First-principles data

harmonic transition-state theory on rev-vdW-DF2 predicts that the reaction SiH2Cl2* → SiH2Cl* + Cl* on Si-terminated NiSi2(111) precovered with 15.6 Ni per nm² (1.15 nm² cell) (remark: this method missed its lab check on clean surfaces' barriers; an adsorbed state may be short-lived; it may split as it lands) has a log10 of the forward rate constant in s⁻¹ at 200 °C of 10.2, a log10 of the forward rate constant in s⁻¹ at 300 °C of 10.6 and a log10 of the forward rate constant in s⁻¹ at 400 °C of 10.9.
ωB97M-V//ωB97X-D3(BJ) predicts that the gas-phase dissociation Ru(CO)4(NCMe)⁻ (in loosely held pieces) → Ru(CO)3(NCMe)⁻ (rearranged) + CO (NCMe: acetonitrile) (remark: not checked against measurements; the ion may have a lower form) has a dissociation energy (T = 0 K) of 1.44 eV.
harmonic transition-state theory on r2SCAN+rVV10//rev-vdW-DF2 predicts that the surface step NH₃* + F* → NH₂* + HF* on the (100) face of rhodium (remark: the same calculation in rev-vdW-DF2 missed its lab check on barriers) has a log10 of the reverse rate constant in s⁻¹ at 300 °C, per site at unit coverages of 9.1.
r2SCAN+rVV10 gives the band of the symmetric C-H stretch of CH3 bonded to C (one mode per cell) at the reacting site after the step Si-H* + Hf(NEtMe)4 → Si-NEtMe* + HfH(NEtMe)3 on Si(100)-(2×1), with one H on each dimer atom (1.2 nm² cell) (remark: not checked against measurements; the product may have lower forms) an infrared intensity I⊥ (per cell, field perpendicular to the surface plane) of 5.7 km/mol.
RPBE at r2SCAN's lattice predicts that the F-Ti pair (F_{O}–Ti_{Hf}) in HfSiO₄ (hafnium silicate) in No. 141 (charge -1, Cs symmetry, local vibrational mode: the only one, mainly a stretch of Si-F, in a phonon gap) (remark: its lab check passed, but had no case like this) has a harmonic vibrational frequency of 745 cm⁻¹.
one-shot HSE06 on r2SCAN+rVV10 orbitals and geometries gives a freestanding ZrO₂ membrane with (001) faces and 6 cation layers, derived from the monoclinic P21/c polymorph (2×1 lateral cell (54 Å²), no adsorbates, 1 substitutional Ca at Zr sites and 1 V_O, dopants in the subsurface cation layer) (remark: the same calculation in r2SCAN+rVV10 missed its lab check; includes a move of the O vacancy to the surface; the doped film is only metastable with the dopants in the middle) a Ca dopant segregation energy referenced to the mid-film position, negative for favorable segregation of -0.922 eV per Ca.
HSE06 gives Cd on Si's site in α-quartz SiO2 in P3221 (charge +2, spin 2, about C2 symmetry, nucleus: O with 2 Si at 1.59 to 1.64 Å, 2.48 Å from the atom with the most spin, mean of 2 alike) (remark: a lower, rearranged state exists; the ground state is unsure) a Fermi contact hyperfine coupling a_iso of ¹⁷O of -0.56 MHz, a ¹⁷O dipolar hyperfine coupling T (A∥ = a_iso + 2T) of -3.08 MHz, a ¹⁷O quadrupolar coupling constant CQ of -4.95 MHz, an asymmetry parameter of the electric-field-gradient (EFG) tensor of 0.42, a net unpaired spin inside the atomic Voronoi polyhedron of 0.065 electrons and a net s-electron spin within the atom's projector augmented-wave sphere of 0.001 electrons.
r2SCAN ΔSCF on r2SCAN+rVV10 geometries predicts that a Si atom (bonded to 2 F, and to 3 Mo of the surface) of intact adsorbed SiF2 on clean Mo(110) (adsorption density 0.89 nm⁻²) (remark: not checked against measurements) has an EB(Si 2p3/2) + Φ(adsorbate-free surface) − EB(Si 2p3/2 of Si bonded to 2 F in gas-phase SiF₂) of -5.12 eV, a silicon 2p3/2 chemical shift (initial-state part, relative to silicon bonded to 2 F in SiF₂ vapour, after adding the work function of the surface without adsorbates) of -0.43 eV and a final-state (FS) term of the Si 2p3/2 CLS (ref. Si bound to 2 F in SiF₂ gas, adsorbate-free surface WF added) of -4.69 eV.
PBEsol gives ZrN (zirconium nitride) in No. 225 (under hydrostatic tension) a hydrostatic stress σh (tension positive) at 0.8% average linear strain of 6.10 GPa, a hydrostatic stress σh (tension positive) at 2% average linear strain of 14.0 GPa, a hydrostatic stress σh (tension positive) at 4% average linear strain of 24.5 GPa and a hydrostatic stress σh (tension positive) at 6% average linear strain of 32.1 GPa.
PW6B95-D3(BJ)//ωB97X-D3(BJ) gives the reactant complex of the gas-phase protolysis Hf(N(CH3)2)3Cp + CH3OH → Hf(N(CH3)2)2(CH3O)Cp + HN(CH3)2 (multiplicity: singlet) (remark: not checked against measurements) a H − H(separated reactants) at 298 K of -29.0 kJ mol⁻¹.
PBE0-D3(BJ) on r2SCAN+rVV10 geometries gives the reaction Zn-O + HCl → Zn-Cl + H-O of one molecule with one Zn-O bond in a-InGaZnO₄ (at one 1.97 Å bond picked for a low product, with the attacked Zn bonded to 4 O, and the leaving O to 2 Zn and 2 In at angles of 84°, 113° and 166° to the bond) (remark: a learned potential made the glass) a theoretical Eg (Γ point, unreacted cell without the molecule) of 3.34 eV.
ωB97M-V/SMD//B3LYP-D4 predicts that neutral hydrolysis in water of the Sc–O bond in the Sc silicate cluster model Sc(OH)₂(H₂O)–OSi(OH)₃ (hydrolysis in pure water, 3 additional explicit water molecules) (remark: this method missed its lab check; includes the metal's uptake of water; the metal may hold too few waters; forms with a further bridge, which can be much lower, were left out) has a ΔGRC relative to isolated reactants (T = 25 °C) of -51.5 kJ mol⁻¹, a free energy barrier to Sc–O bond breaking measured from the isolated reactants at 25 °C of 3.5 kJ mol⁻¹ and a ΔG(separated reactants → product complex) at 25 °C of -31.8 kJ mol⁻¹.
ωB97M-V/SMD//B3LYP-D4 predicts that the Si-N cleavage reaction in silicon nitride wet etching by aqueous HF₂⁻ (model cluster SiF₃-NHSiH₃) (6 additional explicit H₂O, etchant at 1 mol L⁻¹, associative reaction path) (remark: this method missed its lab check) has a ΔGRC relative to isolated reactants (T = 25 °C) of 33.3 kJ mol⁻¹, a relative free energy ΔG of the adduct IM1 at 25 °C (separated reactants taken as zero) of 7.4 kJ mol⁻¹, a Gibbs free energy of TS2 (4 H transfers) relative to the separated reactants at 25 °C of 12.7 kJ mol⁻¹, a Gibbs free energy of the second intermediate (adduct) relative to the separated reactants at 25 °C of 6.5 kJ mol⁻¹, a Gibbs free energy of TS3 (2 H transfers) relative to the separated reactants at 25 °C of 11.6 kJ mol⁻¹ and a ΔG(separated reactants → adduct IM3) at 25 °C of -4.8 kJ mol⁻¹.
HSE06 predicts that the Al-N pair (Al_{Y}–N_{O}) in cubic yttria in No. 206 (most favourable atomic arrangement for each defect charge) (remark: not checked against measurements) has a relaxation volume of the defect with charge 0 of -10.0 Å^3.
r2SCAN-D4/SMD//B3LYP-D4 predicts that the aq. reaction producing Si(OH)₄ + PH₃ from H₂O + Si(OH)₃(PH₂) (1 M in pure H2O, no dissociation, no explicit solvent waters) (remark: checked against only a few measurements) has a Gibbs free energy of reaction at 25 °C of -94.1 kJ mol⁻¹.
LC-ωPBE gives a Si dangling bond (backed by three C) near the interface of Al2O3 on 4H-SiC(0001) (0.8 Å into the 4H-SiC from interface 1, the Si face, (0001), of 4H-SiC against Al2O3, total charge 0, reaction: Si• + NH3 → Si-NH2 + H) (remark: one path at one site in one model; an end point may not be fully relaxed; more than one step, with one saddle converged; not checked against measurements) an energy at the top of the minimum-energy path relative to the unreacted neutral dangling bond and isolated NH₃ of 1.19 eV.
rev-vdW-DF2 predicts that an ordered monolayer of the silanetriol C18H40O3Si (O-H* + R-Si(OH)3 → O-Si(OH)2R* + H2O, R = octadecyl) on hydroxylated α-Al₂O₃(1-102) surface, 4.1 terminal OH groups and 4.1 bridging OH groups per nm² (grafting density 4.11 molecules/nm², 1 per simulation cell) (remark: this kind of calculation missed its lab check; such tilts were far too large; the silanes aren't cross-linked) has a polar angle of the tail axis measured from the substrate normal of 47 °.
rev-vdW-DF2 gives H loss from SiH₃CH₃* to give SiH₂CH₃* and H* on the Si-terminated (112) facet of tetragonal-phase WSi₂ already carrying 18.5 W adatoms per nm² (1.24 nm² surface supercell) (remark: this method missed its lab check on clean surfaces' barriers; an adsorbed state may be short-lived; the barrier may be far too high, as the path may not begin at the reactant's lowest pose; the layer is metastable; the barrier may be far too high, as the top wasn't joined to the reactant; no saddle, as the path falls straight to the products) an energy at the proposed path's maximum minus that of the non-interacting adsorbed products of 1.73 eV.
r²SCAN gives Cd at the Zr position in ZrC (zirconium carbide) in No. 225 a partial charge on cadmium from Bader analysis of 0.83 e, a local magnetic moment on Cd of 0 μ_B, a relaxation volume of 2.8 Å^3 and a minimum Cd-C distance of 2.47 Å.
r2SCAN with half a core hole predicts that an O atom (neighbours Zn at 1.90 Å (which has 4 O), In at 2.05 Å (5 O), In at 2.08 Å (6 O)) in amorphous 3:1:2 indium-gallium-zinc oxide (quenched structure 7, no defects, broadening of 1 eV, energy axis shifted so the ZnO peak matches experiment) (remark: not checked against measurements; a learned potential made the glass) has an O K-edge absorption cross section at the 1st of 2 peaks of 0.95 Mb and an O K-edge XANES peak height (absolute cross section, 2nd of 2 peaks) of 0.49 Mb.
harmonic transition-state theory on RPBE//rev-vdW-DF2 predicts that the reaction AlH3(N(CH3)3)* → AlH2(N(CH3)3)* + H* on Ru(0001) precovered with 3.1 Me-amd per nm² (1.59 nm² cell, Me-amd: N,N'-dimethylacetamidinate) (remark: may be too fast, as any rise to the separated fragments isn't counted) has a base-10 logarithm of the reaction probability per incident gas molecule at 300 °C, if not blocked by the layer of -9.9.
r²SCAN predicts that an O atom (bonded to 1 In and 2 Ga; 2.74 Å from the defect) at an O vacancy holding one H (charge +1; as H on metal; the missing O was bonded to 1 In and 2 Ga; nearest metals Ga at 1.9 Å, Ga at 2.1 Å, In at 2.2 Å, Ga at 3.6 Å and Ga at 3.6 Å) in amorphous oxide of In and Ga in the atomic ratio 1:5 (remark: such values missed their lab check; a learned potential made the glass) has a ¹⁷O NMR quadrupolar coupling parameter C_Q of 4.09 MHz and an EFG tensor asymmetry of 0.49.
r²SCAN predicts that chlorine-doped cubic-phase ZnS (F-43m) (Cl on 3.12% of S sites, 8.0×10²⁰ Cl atoms per cm³) (periodically repeated neutral impurity with -43m point symmetry, at the pure host's r2SCAN lattice constants) (remark: not checked against measurements) has a mean Cl nearest-neighbour bond length of 2.543 Å, a distance of Cl from the ideal lattice position of 0.00 Å and an average distance from the original host atom to its nearest neighbors before substitution of 2.334 Å.
HSE06 ΔSCF gives an added O atom (bonded to 2 Si at 1.59 to 1.73 Å with an angle of 148°; 1.6 Å into the amorphous SiO2 from the interface) at interstitial O (charge -2; 1.6 Å into the amorphous SiO2 from the interface) in a stack of bilayer of a-SiO₂ on top of a-InGaZnO₄ (remark: atoms' shifts narrowly missed their lab check; one small model of the interface; includes a wider rearrangement of the stack; atoms move off their sites; includes this model's interface dipole) an EB − ⟨EB⟩ for O 1s (average taken inside the amorphous InGaZnO₄ without the defect) of -0.19 eV.
LAK on r2SCAN geometries predicts that an O atom (bonded to 1 Ga and 2 Zn; 3.77 Å from the defect) at interstitial H (charge -1; as a hydroxyl; nearest metals Ga at 2.2 Å, Ga at 2.2 Å, Zn at 2.4 Å, Ga at 2.9 Å and Ga at 3.1 Å) in amorphous oxide of Ga and Zn in the atomic ratio 2:1 (remark: such values missed their lab check; a learned potential made the glass; metals trap two of the electrons) has a ¹⁷O NMR quadrupolar coupling parameter C_Q of 4.32 MHz.
r2SCAN+rVV10 predicts that the band of the symmetric N-H stretch of weakly hydrogen-bonded NH2 bonded to Hf and Si (2 modes per cell) at the reacting site after the step N-H* + N-HfCl3* → (N)2HfCl2* + HCl (earlier: HfCl4 binds at N-H and loses Cl as HCl) on β-Si₃N₄(0001) with surface densities of 6.0 nm⁻² for NH₂ and 6.0 nm⁻² for NH (1.5 nm² supercell) (remark: such values missed their lab check in r2SCAN+rVV10; the product may have lower forms; rough for a hydrogen-bonded group) has a Morse-estimated fundamental ν01 of 3236 cm⁻¹.
PBE0-D3(BJ)/SMD//B3LYP-D4 gives the aqueous cleavage of the Si-Si bond of SiF2-Si on an edge of a ten-atom cage cut from silicon and capped with H, as on a (100) face (a cluster model of silicon) by NH2O⁻ (3 further explicit waters, etchant at 1 mol/L, associative path) (remark: this method missed its lab check; in ωB97M-V/SMD it lies below a neighboring minimum, so is no barrier from that side) a ΔG(TS3, H transfer) vs. separated reactants at 25 °C of -21.8 kJ mol⁻¹.
RPBE on rescaled rev-vdW-DF2 geometries gives Ru_Ni in NiAl(100) (Al-terminated, site depth 1.4 Å) (remark: the same calculation in rev-vdW-DF2 missed its lab check on pure metals; the clean slab may be magnetic) a substitution energy of Ru for Ni relative to solid Ru and ferromagnetic bulk Ni of -0.29 eV.
PBEsol predicts that oxygen-deficient Al-doped rutile TiO₂ (2 Ti-site Al and 1 O vacancy in 8 f.u.) (IrO₂-clamped (110) epitaxial film, most stable arrangement identified, space group Cm) (remark: not checked against measurements; the film keeps a shear from its dopants' order) has an in-plane strain imposed via the basal lattice parameter (positive = tensile) of -1.66 % and an in-plane epitaxial strain applied through c (positive for tension) of 7.02 %.
ωB97X-D3(BJ) gives the protonolysis reaction HfF₄ + (CH₃)₃CNH₂ → Hf((CH₃)₃CNH)F₃ + HF in the gas phase a ΔrS(298 K, 1 bar) of -16.3 J/(mol K) and a ΣZPE(products) − ΣZPE(reactants) of -9.2 kJ mol⁻¹.
r²SCAN predicts that one phosphorus atom captured by a single vacancy in Pt (platinum) in No. 225 (phosphorus with 8 Pt in its first coordination shell) (remark: run without spin, though r2SCAN would give the crystal moments) has an energy quantum of the softest of the three localised phosphorus vibrations with the host held fixed of 23 meV, an energy quantum of the second-highest of the three localised phosphorus vibrations with the host held fixed of 23 meV and a highest vibrational mode energy ħω of P (host atoms fixed) of 29 meV.
optB86b-vdW on r2SCAN geometries gives Mn solute in AuAl₂ (purple plague) in No. 225 (chemical-potential range limited by precipitation of the pure elements or by vacancies forming spontaneously, without other compounds as competing phases) (remark: the same calculation in r2SCAN missed its lab check) an equilibrium activation energy Q for diffusion via Al vacancies in the Au-rich limit, measured from its lowest-energy site of 2.00 eV and an activation energy for Al-vacancy-mediated diffusion at equilibrium under Al-rich conditions, referenced to the most stable site of 3.29 eV.